TPSS run on Ta2WRu (F-43m) finished: V/N = 16.1 Å³ per atom
hybrid DFT (HSE06) run on Ca4Zn (I4/m) finished: V/N = 36.5 Å³ per atom
DFT (LDA) run on PF5 (P63/mmc), at 1 GPa finished: V/N = 11.2 Å³ per atom
r2SCAN+D4 run on Cd4S3Se (Pmm2) finished: V/N = 25.9 Å³ per atom
hybrid DFT (HSE06) run on Y4Au3Li (P4/mmm), -1.2% biaxial strain in the (001) plane finished: V/N = 23.4 Å³ per atom
DFT (LDA) run on B4P3N (Imm2), +3% biaxial strain in the (010) plane finished: V/N = 14.9 Å³ per atom
AM05 run on CsSnAlF6 (P1) finished: V/N = 17.9 Å³ per atom
DFT (PBEsol) run on InAuNiSn (P3m1), -0.75% biaxial strain in the (11-20) plane finished: V/N = 19.1 Å³ per atom